Crystal & Space group & Case & Theory & Remark & WF [eV] \\
\hline
YRuSn$_{3}$ intermetallic & I4mm & (1 0 0) slab, d$_{slab}$ = 9.3 Å & GGA-PBEsol & doubtful: the cells may differ in a second way, such as a distortion that only some of them made, so their differences needn't come from the stated change & 4.25 \\
chromium phosphide (CrP$_{2}$) & - & (100)-oriented slab, thickness of about 7 Å, with substitution of the outermost Cr by Mo & WC & - & 4.57 \\